Within PET-OMat-S (machine-learned potential), Na2 Sb1 Sc1 Se4 in P2/m, No. 10 (remark: without LO-TO splitting) is found to have a top zone-centre optical mode of 242 cm⁻¹. Within r²SCAN+rVV10, Ir1 Ru1 Si3 V1 in Pmm2, No. 25 is found to have an E$_{form}$ of -0.45 eV atom⁻¹. Cu2 Ni1 in C2/m, No. 12 (pressure: 16 GPa) was studied in r²SCAN, where its lattice parameter along the a axis equals 8.081 Å, its b-axis length equals 2.446 Å, its unit-cell parameter c equals 6.881 Å, its ρ equals 10.02 g cm⁻³, its average nearest-neighbor distance equals 2.413 Å and its mean distance between the Cu site and its first-shell neighbors equals 2.483 Å. Al2 Lu1 O6 Y1 in P$\bar{3}$m1, No. 164 (uniaxial ε_[1$\bar{1}$00] = +2%, ε$_{⊥}$ = 0) was studied in DD-r²SCANH, where its computed lowest direct bandgap equals 6.766 eV. Within PET-OMat-S (machine-learned potential), Pd3 Sb1 in Pm$\bar{3}$m, No. 221 is found to have an incompressibility of 142 GPa. Au1 F6 Ir1 in R$\bar{3}$, No. 148 was studied in r²SCAN, where its V/N equals 13.8 Å^3/atom. Within mBEEF, Al2 Co1 Sn2 in C2/m, No. 12 (remark: doubtful: it includes the strain energy of another functional's geometry) is found to have an E$_{form}$ of -0.04 eV atom⁻¹. Within optB88-vdW, Fe1 La1 Si3 in I4mm, No. 107 (uniaxial [110] strain of -4.5%) is found to have a density of states N(E) averaged over approximately E$_{F}$ ± 0.2 eV of 0.461 states/eV per atom. TaAs in Cmcm was studied in r²SCAN, where its ρ equals 12.51 g cm⁻³, its average nearest-neighbor distance equals 2.607 Å, its lattice parameter along the a axis equals 3.477 Å, its b-axis length equals 9.304 Å, its unit-cell parameter c equals 12.59 Å and its mean distance between the Ta site and its first-shell neighbors equals 2.689 Å. Sr3Bi2 in R-3c was studied in LDA (remark: doubtful: it includes the strain energy of another functional's geometry), where its relative energy vs. the R$\bar{3}$ polymorph equals 119.6 meV per atom. Within SCAN+rVV10, As1 Br1 Te1 in P3m1, No. 156 is found to have an electron band mass of 0.23 mₑ. Ag1 Hf1 Pd1 in I4mm, No. 107 (uniaxial [110] strain of +1%) was studied in r²SCAN, where its mean strain normal to the load axis equals -0.241 %. Within MS0, Cd1 Cu4 O5 in I4/mmm, No. 139 (remark: doubtful: it includes the strain energy of another functional's geometry) is found to have an E$_{form}$ of -0.54 eV atom⁻¹. Within PET-OMAD-S (machine-learned potential), Ga2 Li1 P1 Se2 in I$\bar{4}$m2, No. 119 is found to have a C44 of 17.52 GPa, a polycrystalline Poisson's ratio ν (Hill average) of 0.308, a polycrystalline longitudinal sound velocity of 4.236 km/s, a transverse acoustic velocity v$_{T}$ in polycrystalline form of 2.230 km/s and a Θ$_{D}$ (elastic) of 265.5 K. Zr6MnSn2 in P-62m (at 2 GPa) was studied in SOGGA11, where its V/N equals 21.8 Å^3/atom. C2 Se1 Ti1 Zr4 in P$\bar{6}$m2, No. 187 was studied in GGA-PBEsol, where its C33 equals 235.4 GPa, its C44 equals 87.72 GPa, its polycrystalline Poisson's ratio ν (Hill average) equals 0.229, its polycrystalline longitudinal sound velocity equals 6.296 km/s, its transverse acoustic velocity v$_{T}$ in polycrystalline form equals 3.731 km/s and its Θ$_{D}$ (elastic) equals 483.2 K. Within GGA-PBEsol, Ca1 Fe2 Si2 in I4/mmm, No. 139 (uniaxial [001] strain of -2%) is found to have a density of states N(E) averaged over approximately E$_{F}$ ± 0.2 eV of 0.905 states/eV per atom, a spin polarisation in the vicinity of the Fermi level of -32.43 %, a largest atomic spin magnetic moment of 0.549 μ_B, an E$_{MAE}$ (easy axis > 0) of -0.001 meV per atom, a MAE density (easy axis if positive) of -0.015 MJ/m³ and a local orbital moment on the most magnetic species of 0.015 μ_B. Within WC, Zr3Pt2NiSi3 in P3m1 (on the lattice of Ti3Pt2NiSi3) is found to have a computed bandgap of 0.99 eV. Co3 Ni2 Pt2 Ru3 in P4mm, No. 99 was studied in r²SCAN, where its magnetic moment per atom equals 0.63 μ_B/atom. Within rVV10, W2N3I3 in Pm is found to have a mean distance between the W site and its first-shell neighbors of 2.034 Å. F5 Lu1 Zn1 in C2/c, No. 15 was studied in r²SCAN, where its ρ equals 5.622 g cm⁻³, its average nearest-neighbor distance equals 2.031 Å, its lattice parameter along the a axis equals 8.870 Å, its b-axis length equals 6.621 Å, its unit-cell parameter c equals 7.393 Å and its angle β between the conventional lattice vectors a and c equals 114.1 degrees. Within HSE06, LaGaO in P4/nmm is found to have a computed bandgap of 0.00 eV. Within HSE12, NiAs-type NbS in P63/mmc (-1.5% uniaxial strain along [1-100]) is found to have a density of states N(E) averaged over approximately E$_{F}$ ± 0.2 eV of 0.482 states/eV per atom, a mean magnitude of the group velocity on the Fermi surface of 7.458 10⁵ m/s, a strain energy E$_{s}$ of 2.166 meV per atom and a tension-positive uniaxial stress of -3.063 GPa. Al5 Co1 Ni1 Ta1 in Pmm2, No. 25 was studied in LDA (remark: doubtful: it includes the strain energy of another functional's geometry), where its E$_{form}$ equals -0.36 eV atom⁻¹.